First-principles data

compound & space group & method & result & expt. \\
\hline
CuZnAuSiTe4 & I-4 & Boltzmann equation in r2SCAN+rVV10 & ratio of coherence conductivity κ_c to total lattice thermal conductivity κ_L at 300 K (BTE with the r2SCAN functional) 6.53 %; ratio of largest to smallest principal lattice thermal conductivity at 300 K from the phonon Boltzmann equation at the r²SCAN level 1.33; lattice thermal conductivity along the least conductive direction at 300 K (BTE, r2SCAN) 1.27 W/mK; r2SCAN BTE mode-averaged phonon linewidth normalized by frequency at 300 K 3.63 %; r2SCAN BTE lattice thermal conductivity at 300 K, averaged over x, y and z 1.54 W/mK & - \\
Cu2SiO3 & Cmc2_1, no. 36 & Boltzmann equation in r2SCAN & ratio of coherence conductivity κ_c to total lattice thermal conductivity κ_L at 300 K (BTE with the r2SCAN functional) 9.65 %; ratio of largest to smallest principal lattice thermal conductivity at 300 K from the phonon Boltzmann equation at the r²SCAN level 1.65; lattice thermal conductivity along the least conductive direction at 300 K (BTE, r2SCAN) 2.84 W/mK; r2SCAN BTE mode-averaged phonon linewidth normalized by frequency at 300 K 2.80 %; r2SCAN direction-averaged lattice thermal conductivity κ_L at 300 K 3.7 W/mK & - \\
Cu2HgSiTe3Se & Cm & Boltzmann equation in r2SCAN+rVV10 & ratio of coherence conductivity κ_c to total lattice thermal conductivity κ_L at 300 K (BTE with the r2SCAN functional) 4.93 %; ratio of largest to smallest principal lattice thermal conductivity at 300 K from the phonon Boltzmann equation at the r²SCAN level 1.23; lattice thermal conductivity along the least conductive direction at 300 K (BTE, r2SCAN) 1.49 W/mK; r2SCAN BTE mode-averaged phonon linewidth normalized by frequency at 300 K 3.09 %; r²SCAN+rVV10 κ_l,avg at T = 300 K 1.7 W/mK & - \\
InAsSe & Pnma, no. 62 & Boltzmann equation in r2SCAN+rVV10 & ratio of coherence conductivity κ_c to total lattice thermal conductivity κ_L at 300 K (BTE with the r2SCAN functional) 1.00 %; ratio of largest to smallest principal lattice thermal conductivity at 300 K from the phonon Boltzmann equation at the r²SCAN level 11.63; lattice thermal conductivity along the least conductive direction at 300 K (BTE, r2SCAN) 0.93 W/mK; r2SCAN BTE mode-averaged phonon linewidth normalized by frequency at 300 K 1.40 %; r2SCAN BTE lattice thermal conductivity at 300 K, averaged over x, y and z 5.32 W/mK & - \\
LiGa3SnP4 & P3m1, no. 156 & Boltzmann equation in r2SCAN+rVV10 & ratio of coherence conductivity κ_c to total lattice thermal conductivity κ_L at 300 K (BTE with the r2SCAN functional) 0.97 %; lattice thermal conductivity anisotropy κ_max/κ_min at 300 K (dispersion-corrected r2SCAN) 8.3; minimum over directions of the lattice thermal conductivity (LTC) at 300 K using r²SCAN with a dispersion correction 1.74 W/mK; mode-averaged phonon linewidth normalized by frequency at 300 K in r2SCAN with van der Waals corrections 2.1 %; r2SCAN BTE lattice thermal conductivity at 300 K, averaged over x, y and z 10.14 W/mK & - \\
Tl2PdAs4Se6S2 & P-1 & Boltzmann equation in r2SCAN+rVV10 & ratio of coherence conductivity κ_c to total lattice thermal conductivity κ_L at 300 K (BTE with the r2SCAN functional) 35.35 %; ratio of largest to smallest principal lattice thermal conductivity at 300 K from the phonon Boltzmann equation at the r²SCAN level 2.11; lattice thermal conductivity along the least conductive direction at 300 K (BTE, r2SCAN) 0.21 W/mK; r2SCAN BTE mode-averaged phonon linewidth normalized by frequency at 300 K 5.21 %; r²SCAN+rVV10 κ_l,avg at T = 300 K 0.33 W/mK & - \\
GaN & P4_2/mnm, no. 136 & Boltzmann equation in r2SCAN & ratio of coherence conductivity κ_c to total lattice thermal conductivity κ_L at 300 K (BTE with the r2SCAN functional) 0.00 %; ratio of largest to smallest principal lattice thermal conductivity at 300 K from the phonon Boltzmann equation at the r²SCAN level 1.34; lattice thermal conductivity along the least conductive direction at 300 K (BTE, r2SCAN) 135.89 W/mK; r2SCAN BTE mode-averaged phonon linewidth normalized by frequency at 300 K 0.50 %; r2SCAN direction-averaged lattice thermal conductivity κ_L at 300 K 151.5 W/mK & GaN (wurtzite, P63mc): thermal conductivity = 2 W/(cm K) \\
Ga2Te5 & I4/m, no. 87 & Boltzmann equation in r2SCAN+rVV10 & ratio of coherence conductivity κ_c to total lattice thermal conductivity κ_L at 300 K (BTE with the r2SCAN functional) 1.52 %; ratio of largest to smallest principal lattice thermal conductivity at 300 K from the phonon Boltzmann equation at the r²SCAN level 1.68; lattice thermal conductivity along the least conductive direction at 300 K (BTE, r2SCAN) 2.54 W/mK; r2SCAN BTE mode-averaged phonon linewidth normalized by frequency at 300 K 1.16 %; r²SCAN+rVV10 κ_l,avg at T = 300 K 3.1 W/mK & - \\
ordered Mg2.5Zn0.5Sb2 & I2_12_12_1, no. 24 & Boltzmann equation in r2SCAN & ratio of coherence conductivity κ_c to total lattice thermal conductivity κ_L at 300 K (BTE with the r2SCAN functional) 15.38 %; ratio of largest to smallest principal lattice thermal conductivity at 300 K from the phonon Boltzmann equation at the r²SCAN level 1.06; lattice thermal conductivity along the least conductive direction at 300 K (BTE, r2SCAN) 1.73 W/mK; r2SCAN BTE mode-averaged phonon linewidth normalized by frequency at 300 K 2.16 %; r2SCAN BTE lattice thermal conductivity at 300 K, averaged over x, y and z 1.78 W/mK & - \\
InGeSe & R-3m & Boltzmann equation in r2SCAN+rVV10 & ratio of coherence conductivity κ_c to total lattice thermal conductivity κ_L at 300 K (BTE with the r2SCAN functional) 0.37 %; lattice thermal conductivity anisotropy κ_max/κ_min at 300 K (dispersion-corrected r2SCAN) 8.4; lattice thermal conductivity along the least conductive direction at 300 K (BTE, r2SCAN) 1.93 W/mK; mode-averaged phonon linewidth normalized by frequency at 300 K in r2SCAN with van der Waals corrections 0.6 % & - \\
InAl2Sb3 & Cc, no. 9 & Boltzmann equation in r2SCAN+rVV10 & ratio of coherence conductivity κ_c to total lattice thermal conductivity κ_L at 300 K (BTE with the r2SCAN functional) 1.00 %; ratio of largest to smallest principal lattice thermal conductivity at 300 K from the phonon Boltzmann equation at the r²SCAN level 1.15; lattice thermal conductivity along the least conductive direction at 300 K (BTE, r2SCAN) 14.86 W/mK; r2SCAN BTE mode-averaged phonon linewidth normalized by frequency at 300 K 0.40 %; r2SCAN BTE lattice thermal conductivity at 300 K, averaged over x, y and z 15.65 W/mK & - \\
Fe7Ga5Al19 & Pm, no. 6 & Boltzmann equation in r2SCAN & ratio of coherence conductivity κ_c to total lattice thermal conductivity κ_L at 300 K (BTE with the r2SCAN functional) 52.37 %; ratio of largest to smallest principal lattice thermal conductivity at 300 K from the phonon Boltzmann equation at the r²SCAN level 1.01; lattice thermal conductivity along the least conductive direction at 300 K (BTE, r2SCAN) 1.27 W/mK; r2SCAN BTE mode-averaged phonon linewidth normalized by frequency at 300 K 4.12 %; r2SCAN direction-averaged lattice thermal conductivity κ_L at 300 K 1.28 W/mK & - \\